At the r²SCAN level, La2Cu2Sn in Cmmm shows a density of 7.11 g/cm^3, an energy relative to competing phases of 52 meV/atom, a cohesive energy of the solid of 4.24 eV atom⁻¹ and a N(EF) of 0.70 per eV per atom. According to r²SCAN+rVV10, rhombohedral CdMgTeSe in R3m, No. 160 has a density of 4.69 g/cm^3, an energy relative to competing phases of 72 meV/atom and a cohesive energy of the solid of 3.01 eV atom⁻¹. At the r²SCAN+rVV10 level, trigonal Ti3InSe6 in P-3m1, No. 164 shows a density of 5.43 g/cm^3, an energy relative to competing phases of 41 meV/atom, a cohesive energy of the solid of 4.54 eV atom⁻¹ and a N(EF) of 0.37 per eV per atom. According to r²SCAN, AuPO4 in C2/c has a density of 5.70 g/cm^3, an energy relative to competing phases of -123 meV/atom and a cohesive energy of the solid of 4.46 eV atom⁻¹. According to HSE06, orthorhombic TlSm2Te in Cmcm, No. 63 has a density of 8.71 g/cm^3 and an energy relative to competing phases of -6 meV/atom. According to r²SCAN, cubic Al4InCuS8 in F-43m, No. 216 has a density of 3.49 g/cm^3, an energy relative to competing phases of -2 meV/atom and a cohesive energy of the solid of 4.26 eV atom⁻¹. According to r²SCAN, orthorhombic Ho2Te3 in Fddd, No. 70 has a density of 6.83 g/cm^3 and an energy relative to competing phases of -119 meV/atom. According to r²SCAN, tetragonal BeZn4S5 in I-4, No. 82 has a density of 3.87 g/cm^3, an energy relative to competing phases of 9 meV/atom and a cohesive energy of the solid of 3.45 eV atom⁻¹. At the r²SCAN level, cubic IrCaSr2O6 in Fm-3m, No. 225 shows a density of 6.02 g/cm^3, an energy relative to competing phases of 49 meV/atom and a cohesive energy of the solid of 5.30 eV atom⁻¹. According to r²SCAN, monoclinic Ni3Pr4C5 in C2/m, No. 12 has a density of 6.76 g/cm^3, an energy relative to competing phases of -2 meV/atom and a N(EF) of 0.45 per eV per atom. At the r²SCAN level, orthorhombic TiLaN2 in Pmmn, No. 59 shows a density of 6.37 g/cm^3, an energy relative to competing phases of 22 meV/atom, a cohesive energy of the solid of 6.26 eV atom⁻¹ and a N(EF) of 0.39 per eV per atom. According to r²SCAN+rVV10, monoclinic Au4Ca5 in P21/c, No. 14 has a density of 7.09 g/cm^3, an energy relative to competing phases of 0 meV/atom, a cohesive energy of the solid of 3.68 eV atom⁻¹ and a N(EF) of 0.49 per eV per atom. According to rev-vdW-DF2, monoclinic HfSe3 in P21/m, No. 11 has a density of 7.36 g/cm^3, an energy relative to competing phases of -23 meV/atom and a N(EF) of 0.09 per eV per atom. According to r²SCAN+rVV10, tetragonal Bi2PdNiSr in P4/nmm, No. 129 has a density of 9.47 g/cm^3, a cohesive energy of the solid of 3.75 eV atom⁻¹ and a N(EF) of 0.48 per eV per atom. At the r²SCAN level, YbCd in Pm-3m shows a density of 9.04 g/cm^3, an energy relative to competing phases of -83 meV/atom and a cohesive energy of the solid of 1.96 eV atom⁻¹. At the r²SCAN+U+rVV10 level, monoclinic MnBr4 in C2/c, No. 15 shows a density of 4.54 g/cm^3, an energy relative to competing phases of 167 meV/atom and a N(EF) of 0.42 per eV per atom.